Calculated properties

Formula  Case  Method  Remark  Electric quadrupole interaction constant C_Q(⁶⁷Zn) [MHz]
amorphous InGaZnO4 of low density (5.53 g/cm³)  Zn atom (bonded to 4 O; to 5 O without the defect; 2.57 Å from the defect) at an O vacancy (charge +2; the missing O was bonded to 1 Ga and 3 Zn; nearest metals Ga at 2.3 Å, Zn at 2.6 Å, Zn at 3.1 Å, Zn at 3.5 Å and Ga at 3.6 Å)  HSE06 on r2SCAN geometries  such values missed their lab check; a learned potential made the glass  40.9